Relaxed structures from a DFT study of Mg substituting for Al at the coincidence interface of Al-terminated θ-CuAl2(001) with two sheets of graphene

They can include metastable forms and reference structures, such as a clean host or a free molecule. Learned potentials proposed many of the starting structures, and made any amorphous part.

A slab (Al59C80Cu30Mg), relaxed in r2SCAN+rVV10 with the first 58 atoms held:
170
Lattice="5.9905 5.9905 0 -11.981 5.9905 0 0 0 29.23" pbc="T T F"
C -1.664 1.918 9.841
C -3.055 2.309 9.832
C 0.729 2.502 9.838
C -0.66 2.914 9.816
C -5.859 3.106 9.823
C -1.061 4.307 9.814
C -2.451 4.716 9.832
C -7.655 4.902 9.823
C 1.332 4.911 9.85
C -9.041 5.315 9.835
C -0.06 5.302 9.836
C -5.254 5.507 9.826
C 3.722 5.499 9.838
C 2.335 5.91 9.822
C -11.84 6.102 9.85
C -2.864 6.102 9.829
C -4.254 6.506 9.815
C -9.45 6.704 9.817
C -10.842 7.105 9.822
C 1.934 7.302 9.817
C -8.452 7.706 9.832
C 0.545 7.71 9.835
C -4.659 7.897 9.829
C -6.044 8.309 9.832
C -2.257 8.504 9.838
C -8.843 9.097 9.841
C -1.26 9.5 9.814
C -6.454 9.7 9.814
C -7.846 10.1 9.816
C -5.459 10.701 9.836
C 1.737 3.51 9.893
C -3.456 3.708 9.882
C -4.858 4.113 9.86
C -6.648 5.902 9.86
C 4.729 6.506 9.893
C -0.46 6.701 9.895
C -1.862 7.109 9.878
C -7.053 7.305 9.882
C -3.652 8.898 9.878
C -4.059 10.301 9.895
Cu -1.098 0.675 12.141
Cu 1.895 3.673 12.141
Cu -3.961 3.789 12.129
Cu -6.971 6.799 12.129
Cu -0.973 6.787 12.128
Cu -3.974 9.788 12.128
Al -3.086 1.701 13.387
Al -0.11 2.755 13.391
Al -7.935 4.728 13.38
Al -1.942 4.727 13.384
Al 3.975 4.66 13.391
Al -10.982 5.792 13.383
Al -4.933 5.828 13.38
Al 1.022 5.769 13.383
Al -9.06 7.675 13.387
Al -3.03 7.73 13.375
Al -6.034 8.819 13.384
Al -0.043 8.815 13.38
C -0.239 1.514 6.486
C -3.038 2.309 6.486
C -4.432 2.712 6.486
C -0.642 2.908 6.485
C -2.036 3.312 6.485
C 1.754 3.507 6.488
C 0.36 3.91 6.487
C -4.836 4.106 6.487
C -6.229 4.509 6.486
C 2.757 4.51 6.486
C -2.44 4.705 6.486
C -3.833 5.109 6.486
C -9.029 5.304 6.486
C -0.043 5.304 6.487
C -10.422 5.708 6.486
C -1.437 5.708 6.487
C -6.633 5.903 6.487
C 2.353 5.903 6.486
C -8.026 6.307 6.486
C 0.96 6.307 6.486
C -4.237 6.502 6.486
C 4.749 6.502 6.488
C -5.63 6.906 6.486
C 3.356 6.906 6.486
C -10.826 7.101 6.486
C -1.84 7.101 6.488
C -3.234 7.505 6.488
C -8.43 7.7 6.486
C 0.556 7.7 6.486
C -9.823 8.104 6.487
C -0.838 8.104 6.487
C -6.034 8.299 6.486
C -7.427 8.703 6.485
C -3.638 8.898 6.488
C -5.031 9.302 6.487
C -1.241 9.497 6.486
C -2.635 9.901 6.487
C -7.831 10.097 6.486
C -5.435 10.696 6.487
C -6.828 11.099 6.487
Cu -1.044 0.733 14.515
Cu 1.954 3.728 14.522
Cu -3.999 3.766 14.502
Cu -6.997 6.765 14.507
Cu -1.005 6.763 14.506
Cu -3.995 9.753 14.508
Al 1.011 1.69 15.721
Al -1.966 2.797 15.704
Al -6.049 4.721 15.697
Al -0.074 4.7 15.716
Al -9.047 5.805 15.712
Al -3.061 5.815 15.705
Al 2.914 5.781 15.726
Al -4.957 7.71 15.717
Al 1.04 7.7 15.705
Al -7.959 8.795 15.717
Al -1.95 8.806 15.712
Al -6.059 10.688 15.711
Cu -1.031 0.75 16.916
Cu 1.973 3.741 16.924
Cu -4.009 3.76 16.897
Cu -7.005 6.759 16.913
Cu -1.01 6.752 16.901
Cu -4.005 9.747 16.912
Al -3.054 1.729 18.086
Al -0.062 2.783 18.105
Al -7.969 4.721 18.096
Al -1.983 4.722 18.083
Al 4.005 4.712 18.118
Al -10.965 5.791 18.079
Al -4.983 5.789 18.087
Al 1.014 5.775 18.094
Al -9.04 7.71 18.099
Al -3.039 7.711 18.084
Al -6.038 8.785 18.109
Al -0.049 8.778 18.081
Cu -1.045 0.802 19.316
Cu 1.955 3.745 19.322
Cu -4.019 3.758 19.284
Cu -7.013 6.736 19.313
Cu -1.015 6.745 19.29
Cu -3.962 9.719 19.314
Al -3.077 5.806 20.447
Al 1.035 7.685 20.447
Al 1.006 1.698 20.512
Al -1.984 2.814 20.476
Al -6.071 4.684 20.46
Al -0.095 4.698 20.472
Al -9.064 5.78 20.505
Al 2.94 5.79 20.498
Al -4.969 7.711 20.491
Al -8.031 8.722 20.506
Al -1.955 8.773 20.484
Mg -6.07 10.681 20.494
Cu -4.027 3.756 21.713
Cu -1.016 6.737 21.726
Cu -1.043 0.779 21.822
Cu 1.93 3.744 21.775
Cu -7.021 6.702 21.766
Cu -3.99 9.715 21.819
Al -3.122 1.713 22.733
Al -0.187 2.897 22.725
Al -7.869 4.594 22.725
Al 4.018 4.634 22.744
Al -4.94 5.799 22.713
Al 1.049 5.837 22.71
Al -10.848 5.892 22.742
Al -3.081 7.629 22.729
Al -0.027 8.746 22.748
Al -6.127 8.781 22.743
Al -2.026 4.746 22.751
Al -9.011 7.745 22.841

A slab (Al59C80Cu30Mg), relaxed in r2SCAN+rVV10 with the first 58 atoms held:
170
Lattice="5.9905 5.9905 0 -11.981 5.9905 0 0 0 29.23" pbc="T T F"
C -1.664 1.918 9.841
C -3.055 2.309 9.832
C 0.729 2.502 9.838
C -0.66 2.914 9.816
C -5.859 3.106 9.823
C -1.061 4.307 9.814
C -2.451 4.716 9.832
C -7.655 4.902 9.823
C 1.332 4.911 9.85
C -9.041 5.315 9.835
C -0.06 5.302 9.836
C -5.254 5.507 9.826
C 3.722 5.499 9.838
C 2.335 5.91 9.822
C -11.84 6.102 9.85
C -2.864 6.102 9.829
C -4.254 6.506 9.815
C -9.45 6.704 9.817
C -10.842 7.105 9.822
C 1.934 7.302 9.817
C -8.452 7.706 9.832
C 0.545 7.71 9.835
C -4.659 7.897 9.829
C -6.044 8.309 9.832
C -2.257 8.504 9.838
C -8.843 9.097 9.841
C -1.26 9.5 9.814
C -6.454 9.7 9.814
C -7.846 10.1 9.816
C -5.459 10.701 9.836
C 1.737 3.51 9.893
C -3.456 3.708 9.882
C -4.858 4.113 9.86
C -6.648 5.902 9.86
C 4.729 6.506 9.893
C -0.46 6.701 9.895
C -1.862 7.109 9.878
C -7.053 7.305 9.882
C -3.652 8.898 9.878
C -4.059 10.301 9.895
Cu -1.098 0.675 12.141
Cu 1.895 3.673 12.141
Cu -3.961 3.789 12.129
Cu -6.971 6.799 12.129
Cu -0.973 6.787 12.128
Cu -3.974 9.788 12.128
Al -3.086 1.701 13.387
Al -0.11 2.755 13.391
Al -7.935 4.728 13.38
Al -1.942 4.727 13.384
Al 3.975 4.66 13.391
Al -10.982 5.792 13.383
Al -4.933 5.828 13.38
Al 1.022 5.769 13.383
Al -9.06 7.675 13.387
Al -3.03 7.73 13.375
Al -6.034 8.819 13.384
Al -0.043 8.815 13.38
Mg -4.979 4.046 2.865
C -0.336 1.419 6.486
C -1.729 1.823 6.487
C 0.667 2.422 6.485
C -4.529 2.617 6.493
C -5.923 3.021 6.493
C -2.133 3.216 6.489
C -3.526 3.62 6.495
C 0.263 3.815 6.485
C -1.13 4.219 6.486
C -6.327 4.414 6.493
C 2.659 4.414 6.486
C -7.72 4.818 6.489
C 1.266 4.818 6.486
C -3.93 5.014 6.493
C -5.324 5.417 6.494
C 3.662 5.417 6.486
C -10.52 5.613 6.487
C -1.534 5.612 6.487
C -11.913 6.016 6.486
C -2.927 6.016 6.488
C -8.124 6.212 6.488
C 0.862 6.212 6.487
C -9.517 6.615 6.486
C -0.531 6.615 6.489
C -5.728 6.811 6.49
C 3.258 6.81 6.487
C -7.121 7.214 6.489
C 1.865 7.214 6.489
C -3.331 7.41 6.486
C -4.725 7.813 6.486
C -9.921 8.009 6.485
C -0.935 8.008 6.49
C -2.329 8.412 6.488
C -7.524 8.608 6.486
C -8.918 9.011 6.486
C -5.128 9.207 6.486
C -6.522 9.61 6.485
C -2.732 9.806 6.488
C -4.126 10.209 6.488
C -6.926 11.004 6.485
Cu -1.04 0.73 14.518
Cu 1.95 3.73 14.52
Cu -3.998 3.768 14.497
Cu -6.994 6.762 14.495
Cu -1.006 6.764 14.502
Cu -3.996 9.755 14.501
Al 1.017 1.688 15.718
Al -1.968 2.79 15.706
Al -6.051 4.711 15.691
Al -0.079 4.702 15.72
Al -9.046 5.808 15.707
Al -3.056 5.812 15.708
Al 2.908 5.786 15.715
Al -4.949 7.705 15.705
Al 1.037 7.706 15.707
Al -7.966 8.787 15.705
Al -1.951 8.806 15.723
Al -6.063 10.683 15.714
Cu -1.025 0.746 16.916
Cu 1.966 3.743 16.917
Cu -4.007 3.756 16.896
Cu -7.002 6.752 16.895
Cu -1.006 6.755 16.9
Cu -4.004 9.752 16.899
Al -3.052 1.721 18.095
Al -0.064 2.782 18.11
Al -7.961 4.716 18.097
Al -1.98 4.726 18.08
Al 4.005 4.707 18.107
Al -10.966 5.78 18.102
Al -4.98 5.778 18.078
Al 1.013 5.786 18.103
Al -9.035 7.707 18.096
Al -3.048 7.712 18.093
Al -6.036 8.782 18.073
Al -0.054 8.787 18.094
Cu -1.019 0.748 19.308
Cu -4.013 3.749 19.291
Cu 1.972 3.749 19.308
Cu -7.007 6.748 19.291
Cu -1.024 6.748 19.303
Cu -4.011 9.739 19.302
Al -3.091 5.792 20.42
Al -4.961 7.671 20.411
Al 1.023 1.715 20.486
Al -1.945 2.803 20.458
Al -0.07 4.716 20.478
Al -6.009 4.754 20.546
Al -9.052 5.803 20.452
Al 2.933 5.79 20.487
Al 1.029 7.695 20.453
Al -7.955 8.807 20.459
Al -1.95 8.807 20.477
Al -6.047 10.693 20.477
Cu -3.987 3.751 21.707
Cu -7.005 6.772 21.71
Cu -3.98 9.725 21.749
Cu -1.011 0.771 21.77
Cu 1.992 3.757 21.768
Cu -1.038 6.777 21.754
Al -3.32 7.45 22.59
Al -3.114 1.704 22.719
Al -0.111 2.879 22.713
Al -7.899 4.7 22.711
Al -1.972 4.709 22.725
Al 4.101 4.658 22.714
Al -10.904 5.804 22.733
Al 1.031 5.833 22.736
Al -9.05 7.657 22.724
Al -6.05 8.787 22.724
Al -0.072 8.844 22.71

A slab (Al60C80Cu30), relaxed in r2SCAN+rVV10 with the first 58 atoms held:
170
Lattice="5.9905 5.9905 0 -11.981 5.9905 0 0 0 29.23" pbc="T T F"
C -1.664 1.918 9.841
C -3.055 2.309 9.832
C 0.729 2.502 9.838
C -0.66 2.914 9.816
C -5.859 3.106 9.823
C -1.061 4.307 9.814
C -2.451 4.716 9.832
C -7.655 4.902 9.823
C 1.332 4.911 9.85
C -9.041 5.315 9.835
C -0.06 5.302 9.836
C -5.254 5.507 9.826
C 3.722 5.499 9.838
C 2.335 5.91 9.822
C -11.84 6.102 9.85
C -2.864 6.102 9.829
C -4.254 6.506 9.815
C -9.45 6.704 9.817
C -10.842 7.105 9.822
C 1.934 7.302 9.817
C -8.452 7.706 9.832
C 0.545 7.71 9.835
C -4.659 7.897 9.829
C -6.044 8.309 9.832
C -2.257 8.504 9.838
C -8.843 9.097 9.841
C -1.26 9.5 9.814
C -6.454 9.7 9.814
C -7.846 10.1 9.816
C -5.459 10.701 9.836
C 1.737 3.51 9.893
C -3.456 3.708 9.882
C -4.858 4.113 9.86
C -6.648 5.902 9.86
C 4.729 6.506 9.893
C -0.46 6.701 9.895
C -1.862 7.109 9.878
C -7.053 7.305 9.882
C -3.652 8.898 9.878
C -4.059 10.301 9.895
Cu -1.098 0.675 12.141
Cu 1.895 3.673 12.141
Cu -3.961 3.789 12.129
Cu -6.971 6.799 12.129
Cu -0.973 6.787 12.128
Cu -3.974 9.788 12.128
Al -3.086 1.701 13.387
Al -0.11 2.755 13.391
Al -7.935 4.728 13.38
Al -1.942 4.727 13.384
Al 3.975 4.66 13.391
Al -10.982 5.792 13.383
Al -4.933 5.828 13.38
Al 1.022 5.769 13.383
Al -9.06 7.675 13.387
Al -3.03 7.73 13.375
Al -6.034 8.819 13.384
Al -0.043 8.815 13.38
C -0.27 1.523 6.485
C -1.663 1.927 6.485
C 0.733 2.526 6.485
C -4.463 2.721 6.485
C -5.856 3.125 6.485
C -2.067 3.32 6.485
C -3.46 3.724 6.486
C 0.329 3.919 6.484
C -1.064 4.323 6.484
C -6.26 4.518 6.484
C 2.725 4.518 6.485
C -7.654 4.922 6.485
C 1.332 4.922 6.485
C -3.864 5.117 6.485
C -5.257 5.521 6.485
C 3.728 5.521 6.485
C -10.453 5.717 6.486
C -1.468 5.716 6.485
C -11.847 6.12 6.485
C -2.861 6.12 6.485
C -8.057 6.315 6.485
C 0.928 6.316 6.486
C -9.451 6.719 6.484
C -0.465 6.719 6.487
C -5.661 6.915 6.485
C 3.325 6.914 6.484
C -7.054 7.318 6.486
C 1.931 7.318 6.484
C -3.265 7.514 6.484
C -4.658 7.917 6.484
C -9.855 8.113 6.484
C -0.869 8.113 6.486
C -2.262 8.516 6.486
C -7.458 8.712 6.485
C -8.852 9.115 6.485
C -5.062 9.311 6.485
C -6.455 9.714 6.484
C -2.666 9.91 6.486
C -4.059 10.313 6.487
C -6.859 11.108 6.484
Cu -1.041 0.731 14.517
Cu 1.951 3.73 14.519
Cu -3.998 3.766 14.506
Cu -6.995 6.763 14.504
Cu -1.005 6.763 14.51
Cu -3.997 9.755 14.511
Al 1.015 1.69 15.718
Al -1.967 2.794 15.708
Al -6.048 4.715 15.696
Al -0.078 4.703 15.718
Al -9.047 5.806 15.709
Al -3.054 5.809 15.711
Al 2.91 5.786 15.718
Al -4.951 7.705 15.709
Al 1.036 7.705 15.711
Al -7.964 8.791 15.706
Al -1.953 8.804 15.716
Al -6.062 10.685 15.716
Cu -1.028 0.749 16.915
Cu 1.969 3.743 16.917
Cu -4.008 3.758 16.907
Cu -7.002 6.753 16.904
Cu -1.011 6.753 16.912
Cu -4.007 9.749 16.912
Al -3.048 1.723 18.092
Al -0.058 2.781 18.103
Al -7.97 4.722 18.094
Al -1.979 4.722 18.096
Al 4.001 4.713 18.101
Al -10.973 5.781 18.095
Al -4.976 5.785 18.086
Al 1.01 5.781 18.096
Al -9.036 7.712 18.091
Al -3.041 7.718 18.092
Al -6.037 8.781 18.094
Al -0.048 8.781 18.095
Cu -1.018 0.753 19.312
Cu -4.01 3.754 19.301
Cu 1.974 3.752 19.313
Cu -7.007 6.75 19.3
Cu -1.017 6.751 19.311
Cu -4.009 9.743 19.311
Al 1.031 1.705 20.479
Al -1.959 2.804 20.47
Al -6.063 4.7 20.461
Al -0.074 4.704 20.479
Al -9.055 5.803 20.472
Al -3.067 5.8 20.473
Al 2.926 5.801 20.48
Al -4.96 7.693 20.471
Al 1.032 7.696 20.473
Al -7.952 8.797 20.469
Al -1.962 8.795 20.482
Al -6.059 10.689 20.479
Cu -4.011 3.751 21.744
Cu -7.01 6.749 21.744
Cu -1.013 0.755 21.761
Cu 1.977 3.757 21.758
Cu -1.021 6.751 21.762
Cu -4.009 9.741 21.759
Al -3.085 1.689 22.721
Al -0.1 2.835 22.721
Al -7.924 4.681 22.719
Al -1.943 4.675 22.72
Al 4.059 4.667 22.72
Al -10.907 5.831 22.716
Al -4.956 5.801 22.725
Al 1.065 5.838 22.717
Al -3.12 7.647 22.709
Al -9.075 7.682 22.721
Al -6.082 8.812 22.722
Al -0.092 8.827 22.718
